Computed values

We ran HSE06 on HfZrS2Se2 (C2/m, no. 12) (cell parameters taken from HfVS2Se2) (remark: doubtful) and found that its computed direct band gap is 0.228 eV.
When Hf3TaSe6Te2 (P2/m) is calculated with vdW-DF-C09, the N(E) within ~0.4 eV of E_F is 0.304 states/eV per atom.
When TaIrPtNi (I-4m2) is calculated with PET-OMat-S (machine-learned potential), the mean atomic volume is 14.6 Å3/atom.
When Pt3Al (Pm-3m) (-3.6% biaxial strain in the (001) plane) is calculated with LDA, the lowest zone-centre optic mode frequency (negative when imaginary) is 100.7 cm-1.
We ran PBEsol on Cd2Zn3S2Se3 (Imm2, no. 44) (-1.5% [010] uniaxial strain) and found that its energy relative to the unstrained structure is 1.105 meV/atom and its stress along the uniaxial loading direction (positive for tension) is -1.022 GPa.
When MoZn2Al (P4/mmm, no. 123) is calculated with HSE06, the lowest zone-centre optic mode frequency (negative when imaginary) is 170.4 cm-1.
When ordered Sn1.5Ge1.5Pb (R3m, no. 160) is calculated with PET-OMAD-S (machine-learned potential), the E_form is 0.14 eV atom⁻¹.
We ran SCAN+rVV10 on CaBO3 (P1, no. 1) and found that its mean atomic volume is 11.8 Å3/atom.
We ran LDA on ReVS3Te (P3m1, no. 156) and found that its mean atomic volume is 18.2 Å3/atom.
When MgAg2SiSe4 (I-42m) (+3% uniaxial strain along [001], other dimensions held) is calculated with LDA, the computed direct band gap is 0.514 eV.
We ran LAK on HfV2C (Cmmm, no. 65) and found that its N(E) within ~0.2 eV of E_F is 0.631 states/eV per atom and its mean Fermi velocity ⟨v_F⟩ is 3.383 10⁵ m/s.
When Zn6S5Te (P3m1, no. 156) is calculated with PBEsol, the E_form is -0.71 eV atom⁻¹.
We ran WC on LaInS2 (R-3m, no. 166) and found that its E_form is -1.55 eV atom⁻¹.
We ran SCAN on Ir3Ga2Al (P4/mmm, no. 123) (remark: doubtful: the average over energy may be far from the value at the Fermi level itself, and can even change the other way) and found that its N(E) within ~0.2 eV of E_F is 0.390 states/eV per atom.
We ran optB88-vdW on ScMnAsO (P4/nmm, no. 129) ((001) plane strained biaxially by +1%) and found that its total magnetic moment per atom is 0.41 μB/atom.
We ran optB88-vdW on Nb3Ru (Fm-3m, no. 225) (remark: doubtful: differences from other cells or methods may come from unequal k-meshes, smearings or other settings; without LO-TO splitting) and found that its highest Γ-point phonon frequency is 225 cm-1.
When Zr3S4Se2 (P3m1) is calculated with HSE06+D3(BJ), the computed E_gap is 1.09 eV.
When NiIn2 (I4/mcm) (on the lattice of IrIn2) is calculated with PET-OMat-S (machine-learned potential), the lowest zone-centre optic mode frequency (negative when imaginary) is 60.99 cm-1.
We ran LDA on Hg2SbI2 (P-1, no. 2) and found that its electron band mass is 0.27 m_e.
When CsCaSb (P4/nmm, no. 129) is calculated with HSE06, the E_form is -0.93 eV atom⁻¹.
When NaRhSe2 (P-3m1, no. 164) is calculated with LDA+SOC, the hole effective mass (harmonic mean over directions) is 1.540 m_e.
When Sr2Pt3Zn (R-3m) is calculated with r2SCAN, the mean atomic volume is 19.8 Å3/atom.
We ran PET-MAD-S 1.6+D3(BJ) (machine-learned potential) on MgCdZn2Te4 (I-42m, no. 121) and found that its C44 is 24.34 GPa, its VRH Poisson's ratio is 0.317, its aggregate compressional wave velocity V_P is 3.594 km/s, its S-wave velocity of the polycrystalline material is 1.859 km/s and its Debye characteristic temperature from elastic data is 197.8 K.
When SrOCl (C2/m, no. 12) (cell parameters taken from CaOCl) is calculated with HSE06+BSE, the binding energy of the lowest zero-momentum exciton is 2.956 eV.
We ran r2SCANh on Mg2HgO3 (P4_2/mmc, no. 131) and found that its computed E_gap is 1.64 eV.
When Ca2LaTaO6 (R-3, no. 148) ((0001) plane strained biaxially by +0.8%) is calculated with r2SCAN, the low-frequency dielectric constant is 29.4. In experiments on unstrained Ca(La0.5Ta0.5)O3 (alloy, perovskite, P21/c), the static permittivity is 23 (ceramic, microwave frequency).
When Y6CrIn2N3 (C2/m, no. 12) is calculated with HSE06, the total magnetic moment per atom is 0.43 μB/atom.
When CaSe3 (Aea2, no. 41) (cell parameters taken from CaS3) is calculated with r2SCAN, the avg. NN distance r_NN is 2.481 angstrom and the Se-site bond distance averaged over the first neighbor shell is 2.339 angstrom.
We ran r2SCAN on CsRb3Na4Se2Te2 (I4mm, no. 107) and found that its mean atomic volume is 35.0 Å3/atom.
When AuSnSb (P3m1, no. 156) is calculated with HSE06 (remark: without LO-TO splitting), the highest Γ-point phonon frequency is 133 cm-1.
When AlPSiS (P3m1, no. 156) is calculated with LDA, the hole effective mass (harmonic mean over directions) is 0.461 m_e, the G_H is 20.91 GPa, the VRH Young's modulus is 52.32 GPa, the C11 is 140.9 GPa and the C12 is 31.92 GPa.
When HfTiN2S (I4mm) is calculated with LC-ωPBE+SOC, the computed E_gap is 6.50 eV.